Simulation summary

Calculations on Ba3BiN2 (Cmcm) with r2SCAN+rVV10 shifted to the HSE06 gap yield a theoretical absorption edge offset above Eg of 0.32 eV, a lowest photon energy with direct absorption coefficient α_dir ≥ 10 μm⁻¹ of 1.64 eV, an α_direct at λ = 589 nm of 15 per μm and an ideal solar cell efficiency η (thickness L = 0.5 μm, direct absorption) of 23.3 %. With r²SCAN, we obtain for hexagonal Ho2In (P6_3/mmc) a wavelength at the reflectance minimum of 390 nm and a R_min at the reflectivity dip of 40 %. With r2SCAN+rVV10, we obtain for monoclinic C13H12ClN3O3 (Cc) an E(VB) − E(VB−1) of 0.00 eV. Calculations on trigonal Cs3Nb5O14 (P31m) with r²SCAN yield an electron effective mass in the ab plane of 1.1 m₀ and an effective electron mass in the c direction of 35 m₀. Calculations on tetragonal La2NiPt3Ga4 (P-4m2) with r²SCAN yield a La 5d electron count per atom (filled states) of 2.0, an occupied La 5d band centre relative to EF of -2.76 eV, a La 4f electron count per atom (filled states) of 0.2, an occupied La 4f band centre relative to EF of -1.97 eV, a Ni 3d electron count per atom (filled states) of 8.9 and an occupied Ni 3d band centre relative to EF of -1.66 eV. Calculations on monoclinic La4AgAu3 (Pm) with r²SCAN yield a La 5d electron count per atom (filled states) of 2.2, an occupied La 5d band centre relative to EF of -2.03 eV, a La 4f electron count per atom (filled states) of 0.1, an occupied La 4f band centre relative to EF of -2.13 eV, an Ag 4d electron count per atom (filled states) of 9.7 and an occupied Ag 4d band centre relative to EF of -5.33 eV. Calculations on triclinic C26H28O4 (P-1) with r2SCAN+rVV10 yield an effective electron mass at 27° to the b* axis of 2.8 m₀ and a me* at 5° from [10−1] of 9.4 m₀. With r2SCAN+rVV10 shifted to the HSE06 gap, we obtain for cubic Fr2CuAsBr6 (Fm-3m) a refractive index in the long-wavelength limit of 2.61, an ε_inf of 6.81, a refractive index n (λ = 589 nm) of 3.27, a lowest photon energy with direct absorption coefficient α_dir ≥ 1 μm⁻¹ of 2.34 eV, a theoretical absorption edge offset above Eg of 1.32 eV and a lowest photon energy with direct absorption coefficient α_dir ≥ 10 μm⁻¹ of 2.40 eV. With r²SCAN, we obtain for monoclinic Sc2V4In3C3 (C2/c) a heat of formation of -0.5 eV per atom. Calculations on tetragonal MnNi2Ir (P4/mmm) with r²SCAN yield an imaginary dielectric function ε2 (interband only) at 3 eV of 20 and an imaginary dielectric function ε2 (interband only) at 5 eV of 5.6. Calculations on monoclinic Li3LaU2Se6 (C2/m) with HSE06 yield a theoretical direct band gap of 0.79 eV. Calculations on hexagonal Sr3PdSn3Bi2 (P-62m) with HSE06 yield a bandgap calculated with spin–orbit coupling (SOC) of 0.00 eV. Calculations on Ca6Al7O16 (I-43d) with r²SCAN (remark: metallic, and in good metals electrons carry most of the heat) yield a Pugh's ductility index (B/G) of 1.95, a longitudinal speed of sound of 8.17 km s⁻¹, a S-wave velocity VS of 4.51 km s⁻¹, a vm of 5.03 km s⁻¹, a Debye characteristic temperature of 608 K and a minimum phonon thermal conductivity of 1.6 W/mK. Calculations on tetragonal Ag9InGa2 (P4/mmm) with r²SCAN yield a Ga 4s electron count per atom (filled states) of 1.5, an occupied Ga 4s band centre relative to EF of -6.37 eV, a Ga 4p electron count per atom (filled states) of 2.5 and an occupied Ga 4p band centre relative to EF of -3.34 eV. Calculations on tetragonal MgRh2In (P4/mmm) with r²SCAN (remark: metallic, and in good metals electrons carry most of the heat) yield a Wiedemann–Franz electronic thermal conductivity at 300 K of 180 W/mK, a Pugh's ductility index (B/G) of 1.94, a longitudinal speed of sound of 5.32 km s⁻¹, a S-wave velocity VS of 2.94 km s⁻¹, a vm of 3.28 km s⁻¹, a Debye characteristic temperature of 391 K and a minimum phonon thermal conductivity of 1.0 W/mK. With HSE06, we obtain for cubic RaSrMnAmO6 (F-43m) a theoretical band-gap energy of 2.1 eV. Calculations on rhombohedral Ti4Ni3Ga (R-3m) with r²SCAN yield a heat of formation of -0.4 eV per atom. With r²SCAN, we obtain for tetragonal Sr2CeTa2N6 (I4/mmm) a bulk modulus B of 155 GPa. Calculations on K2SrCdBiSb (Pmc21) with r2SCAN+rVV10 yield a theoretical direct band gap of 0.38 eV and a bandgap calculated with spin–orbit coupling (SOC) of 0.05 eV. Calculations on AgPb2IrO6 (R3) with r²SCAN yield an Ag 4d electron count per atom (filled states) of 9.8, an occupied Ag 4d band centre relative to EF of -2.59 eV, a Pb 6s electron count per atom (filled states) of 1.6, an occupied Pb 6s band centre relative to EF of -6.61 eV, a Pb 6p electron count per atom (filled states) of 0.9 and an occupied Pb 6p band centre relative to EF of -4.34 eV. With r²SCAN, we obtain for Zr2Mn5B4 (Fmmm) a Zr 4d electron count per atom (filled states) of 3.0, an occupied Zr 4d band centre relative to EF of -2.56 eV, a Mn 3d electron count per atom (filled states) of 5.7, an occupied Mn 3d band centre relative to EF of -2.59 eV, a B 2p electron count per atom (filled states) of 2.7 and an occupied B 2p band centre relative to EF of -3.54 eV. With r2SCAN+rVV10, we obtain for trigonal CaMnTe2 (P-3m1) an unsigned on-site spin magnetic moment (Mn, w/ SOC) of 4.49 μB. Calculations on monoclinic C24H12Cl4FeO10S8 (C2/m) with HSE06 yield a theoretical band-gap energy of 0.0 eV. Calculations on CsK2BP2 (C2/c) with r2SCAN+rVV10 yield an E(VB) − E(VB−1) of 0.11 eV. Calculations on tetragonal Sr2LaPt (P4/nmm) with r²SCAN yield an avg. Bader charge (Sr) of 0.21 e, an avg. Bader charge (La) of 1.43 e and an avg. Bader charge (Pt) of -1.85 e. With r2SCAN+rVV10, we obtain for monoclinic CsKReS4 (P2_1/m) a S 3p electron count per atom (filled states) of 4.6 and an occupied S 3p band centre relative to EF of -3.52 eV. With r²SCAN, we obtain for the 193Ir Mössbauer spectrum of Sr2IrCuC (P4/mmm) an isomer shift (IS) at the Ir site relative to Ir metal of 1.82 mm/s. Calculations on TaVGaC (P-6m2) with r²SCAN yield an EFG tensor eigenvalue Vzz for Ta of 12.5 ×10²¹ V/m², a η of the EFG at Ta of 0.01, a magnitude of CQ(Ta) of 961 MHz, a highest NQR transition frequency for Ta of 206 MHz, an EFG tensor eigenvalue Vzz for V of 0.87 ×10²¹ V/m² and a η of the EFG at V of 0.01. With r²SCAN, we obtain for cubic Mn3IrGe (P2_13) a Mn 3d electron count per atom (filled states) of 5.6, an occupied Mn 3d band centre relative to EF of -3.29 eV, an Ir 5d electron count per atom (filled states) of 8.2, an occupied Ir 5d band centre relative to EF of -3.60 eV, a Ge 4s electron count per atom (filled states) of 1.5 and an occupied Ge 4s band centre relative to EF of -10.17 eV. Calculations on Cs3Pu2Cl8 (P-1) with r2SCAN+U yield a saturation magnetic polarisation Js of 0.25 T. Calculations on ZrTaSb (I4/mmm) with r²SCAN yield a Ta–Ta nearest-neighbor distance of 2.91 Å, a shortest Ta–Sb bond length of 2.92 Å and a shortest Zr–Sb bond length of 2.94 Å. Calculations on tetragonal SrTaRuAs2 (I-4m2) with r²SCAN yield a heat of formation of -0.7 eV per atom.